Computed values

- layered hexagonal AlN doped with 8.33 cat% In, held flat, clamped to the wurtzite phase's (0001) plane at 0% biaxial strain, one quasi-random Al44In4N48 cell: DFT (r2SCAN) (remark: not checked against measurements) energy relative to the wurtzite film 476.6 meV per formula unit
- Cu3SbS4 (space group Pmn2_1), r2SCAN structure, axes c < b < a: LAK (remark: its Fermi surface is small, so slight doping could change this greatly; it has a gap, or nearly one, in some functional, so may be no metal) mean Fermi velocity vF 3.04 ×10⁵ m/s
- amorphous In-Ga-Zn-O (In:Ga:Zn = 1:2:1), Zn atom (neighbours O at 1.88, 1.93 and 1.93 Å; nearest metal Ga at 3.09 Å; 2.0 Å from the defect) at an O vacancy (charge +1; the missing O was bonded to 1 In, 1 Ga and 1 Zn; nearest metals Ga at 2.0 Å, Zn at 2.0 Å, In at 2.9 Å, Ga at 3.1 Å and Ga at 3.2 Å): LAK on r2SCAN geometries (remark: a learned potential made the glass; this form is never the stable one in HSE06) atomic s spin population ρs in the PAW sphere 0.022 electrons, p spin population ρp inside the atom's PAW sphere 0.032 electrons, on-site d spin population (PAW sphere) 0.013 electrons
- baddeleyite (zirconia), Te replacing O, on the O site with 4 Zr neighbours at a mean 2.21 Å, net spin 1 μB at charge +5 and 0 μB at charge +4, in a metastable form at charge +5: DD-r2SCAN + one-dimensional multiphonon theory with HSE06 coupling (remark: it has rearranged away from the named sites; one charge is never the lowest (negative U); an unsure charge correction; the host also self-traps holes; the repulsion is overstated; such values missed their lab check badly, and real capture can be far faster) σp (direct multiphonon, 300 K, q = +4) 2.4e-23 cm²
- TaRhGe (space group Pnma), r2SCAN structure, axes b < a < c: r2SCAN + spin-orbit coupling + Boltzmann transport with a constant relaxation time (remark: the same calculation in r2SCAN missed its lab check on Hall coefficients for a constant mean free path; the mean Hall coefficient's sign depends on the scattering that is assumed) ordinary Hall effect (OHE) coefficient in a weak a-axis magnetic field at 295 K (negative for electrons) -14.0 ×10⁻¹⁰ m³/C, 295 K ordinary Hall coeff. (low field, B along b, − for electrons, + for holes) -0.764 ×10⁻¹⁰ m³/C, low-field ordinary Hall coefficient RH at 295 K for B ∥ c -41.7 ×10⁻¹⁰ m³/C, low-field ordinary Hall constant at 295 K, averaged over field directions (positive if hole-like) -18.8 ×10⁻¹⁰ m³/C
- [1-10] asymmetric tilt boundary Σ9 (552)/(-1-12) in fcc-Ir: DFT (r2SCAN) radius of the largest interstitial hole, to the nearest nucleus 2.12 angstrom
- Ga (gallium) (space group Cmcm): DFT (r2SCAN) (remark: not checked against measurements; the lattice has imaginary phonons at 295 K in one or more functionals) ballistic-limit conductance per cross-sectional area, current crossing the (111) plane 1.07 ×10¹⁵ S/m², average Sharvin conductance per unit area over all plane orientations 1.04 ×10¹⁵ S/m²
- a bilayer of MoSSe (Se-Mo-S from the bottom) on MoSSe (S-Mo-Se from the bottom) in AbA BaB stacking, sites lettered from the bottom, anions in capitals: optB86b-vdW (remark: not checked against measurements; sensitive to the choice of valence shells) interlayer separation measured between the facing planes of atoms 3.200 angstrom
- Ge–Si bond oxidation by aqueous H2O2/HF in the Ge(SiH3)(OH)2-SiH3 cluster model of SiGe, 3 further explicit waters, etchant at 1 mol/L, its parts already together, multistep oxidation: ωB97M-V/SMD//B3LYP-D4 (remark: this method missed its lab check; ωB97M-V's barriers for Ge and SiGe are far above those from measured etch rates) ΔG‡(25 °C, largest rise from reactants or any earlier minimum) 60.5 kJ/mol, per-bond log10 TST rate (rate in s⁻¹) for 1 M preassociated etchant at T = 25 °C 2.2
- an extra Ca atom in amorphous SiO2, charge 0, mean over cells' lowest sites: r2SCAN+rVV10 on r2SCAN geometries (remark: not checked against measurements; a learned potential made the glass) solution energy referenced to bulk Ca -0.76 eV, solution energy relative to a free Ca atom -3.00 eV
- gaseous Mo(OSi(OH)3)2Br2: ωB97X-D3(BJ) dipole moment 4.65 D
- Ta segregated to the coincidence interface between Cu(111) and Ru(0001), substituting on the most compressed Cu site, one solute atom per 0.72 nm², matched at 13:12 surface cells, rotated by 16.1°, Ru strained by -2.7% and -2.7%: DFT (r2SCAN) (remark: not checked against measurements; an idealized interface, with no sites tried inside the Ru) segregation energy relative to a substitutional site in bulk Cu (negative = favorable segregation) -0.16 eV
- GaN (gallium nitride) (space group P6_3mc), ordered Be-for-Ga substitution (1 per 8 Ga sites), wurtzite structure, neutral Ga7BeN8 cell of symmetry P3m1, in tension along [0001], other stresses relaxed: DFT (r2SCAN) (remark: not checked against measurements; earlier instabilities weren't tested) ideal strength in tension (first peak of the true stress vs. strain curve) 26.0 GPa, engineering strain at the peak of the tensile stress–strain curve 9.4 %, relative change in ideal tensile strength (ITS) compared with the undoped material -24.7 %
- Ta/N co-doped Hf0.5Zr0.5O2 (antipolar o-phase, Pbca, 6.25% Ta on cation sites, 3.12% N on anion sites), stress-free, one quasi-random Hf15Zr15Ta2O62N2 cell: DFT (r2SCAN) (remark: not checked against measurements) energy relative to the polar orthorhombic Pca2_1 phase -10.7 meV per formula unit
- H-covered Ge(111), reaction Si3H8(g) + H* → SiH3* + Si2H6(g) (exchange with a surface group; the two bonds swap partners) at a surface Ge atom, 1.25 nm² cell: rev-vdW-DF2//r2SCAN+rVV10 (remark: not checked against measurements) barrier height referenced to the adsorbed state 1.93 eV, relative energy of the transition state (zero = separated reactants) 1.62 eV, barrier for the back reaction of the adsorbed products 2.23 eV, Ea,overall incl. desorption (largest energy increase from any state to a later one) 1.93 eV
- Y-doped zinc-blende Al0.75Sc0.25N (8.33% of cations replaced), stress-free, one quasi-random Al32Sc12Y4N48 cell: DFT (LDA) (remark: the same calculation in HSE06 missed its lab check) calculated VBM–CBM gap (counting any defect levels) 2.62 eV
- gas-phase dissociative electron attachment e⁻ + Co(allyl) → Co⁻ + allyl: B2GP-PLYP-D3(BJ)//ωB97X-D3(BJ) (remark: not checked against measurements) thermodynamic threshold energy at 0 K 0.97 eV
- low-density non-crystalline InGaZnO4 (mass density 5.24 g/cm³), Ga atom (bonded to 4 O; 2.91 Å from the defect) at an O vacancy holding one H (charge -1; as H on metal; the missing O was bonded to 2 Ga and 1 Zn; nearest metals Zn at 1.5 Å, Ga at 1.7 Å, Ga at 2.1 Å, In at 3.3 Å and In at 3.8 Å): HSE06 on r2SCAN geometries (remark: such values missed their lab check; a learned potential made the glass; metals trap two of the electrons, and in HSE06 such forms are almost never as stable as charge +1) quadrupole interaction constant C_Q of the ⁷¹Ga nucleus -17.8 MHz
- non-crystalline In-Zn oxide of metal composition In:Zn = 5:1, O atom (bonded to 4 In at 2.12 to 2.52 Å), defect-free, quenched sample 1: DFT (r2SCAN) (remark: such values missed their lab check; a learned potential made the glass) ¹⁷O quadrupolar coupling constant C_Q -1.98 MHz, asymmetry ηQ of the quadrupole coupling tensor 0.84
- the gas-phase reaction AuMe3(py) → AuMe3 + pyridine, py: pyridine: CCSD(T)//PBE0-D3(BJ) enthalpy of bond dissociation at 298 K 125.8 kJ/mol
- amorphous In-Ga-Zn-O (In:Ga:Zn = 5:1:3), O atom (bonded to 2 In and 1 Ga; 3.14 Å from the defect) at interstitial H (charge -1; as H on metal; nearest metals In at 1.8 Å, Zn at 1.9 Å, In at 2.3 Å, Ga at 2.5 Å and Zn at 3.4 Å): LAK on r2SCAN geometries (remark: such values missed their lab check; a learned potential made the glass; usually not the lowest form at this charge) ¹⁷O quadrupolar coupling constant C_Q 5.16 MHz
- reaction Ru(acac)3(g) + 3/2 H2(g) → Ru(s) + 6 C2H4(g) + 3 CO2(g), acac: acetylacetonate: rev-vdW-DF2 (remark: this method missed its lab check, putting depositions too far uphill) electronic reaction energy ΔEr 3.01 eV, reaction Gibbs energy at 200 °C with all gaseous species at partial pressures of 1 bar -2.26 eV, reaction Gibbs energy at 300 °C with all gaseous species at partial pressures of 1 bar -3.30 eV, reaction Gibbs energy at 400 °C with all gaseous species at partial pressures of 1 bar -4.31 eV
- CoSi (space group P213), Ag on Co's site: RPBE (remark: not checked against measurements) ΔEf relative to the most stable Ag site (Co-rich limit set by E_f = 0 for a native defect) 1.77 eV, ΔEf relative to the most stable Ag site (Si-rich limit set by E_f = 0 for a native defect) 0.00 eV, formation energy above that of the most favorable Ag site, for chemical potentials at the middle of their allowed range 0.05 eV
- a free-standing (10-10) film of 6 cation layers cut from wurtzite (P63mc) ZnO, 2×1 cell, with 1 H2O taken up on each face per 34 Å² cell: r2SCAN+rVV10 (remark: not checked against measurements) energy with respect to bulk wurtzite (P63mc) and gas-phase H2O at 0 K 112.2 meV per cation